{"formula": "a 5-layer stack of MoS2 in AbA BcB AbA BaB CbC stacking", "case": "sites lettered from the bottom, anions in capitals", "xc": "rev-vdW-DF2 with spin-orbit coupling", "remark": "not checked against measurements", "VBM at Γ relative to the vacuum level above [eV]": -5.446, "layer-projected weight of the valence band maximum (VBM) on layer 1 from the bottom [%]": 10, "layer-projected weight of the valence band maximum (VBM) on layer 2 from the bottom [%]": 41, "layer-projected weight of the valence band maximum (VBM) on layer 3 from the bottom [%]": 34, "layer-projected weight of the valence band maximum (VBM) on layer 4 from the bottom [%]": 13, "layer-projected weight of the valence band maximum (VBM) on layer 5 from the bottom [%]": 2}
{"formula": "amorphous Si3N4 with 4.3 F and 4.3 NH per nm²", "case": "reaction SiMe3(NMe2) → SiMe3* + NMe2* (opening one of the surface's Si-N bonds; SiMe3(NMe2) = (dimethylamino)trimethylsilane), 1.16 nm² cell, gas at 10 Pa", "xc": "transition-state theory on ωB97M-V//r²SCAN+rVV10", "remark": "r2SCAN+rVV10 missed its lab check on sticking probabilities; its edge-sharing tetrahedra may be unusually reactive; one patch of a glass that a learned potential made; the saddle covers only part of the step; the slab has a lower form; with estimated vibrations", "Ea(from adsorbed state, 250 °C) in the Arrhenius rate law [eV]": 1.06, "lg(k/s⁻¹) for the reaction starting from the adsorbed state, 250 °C": 0.4, "decadic logarithm of the reverse reaction rate constant, k in s⁻¹, at 250 °C": 2.7, "log10 of the forward turnover frequency in s⁻¹ at 250 °C, neglecting the reverse reaction": -6.5}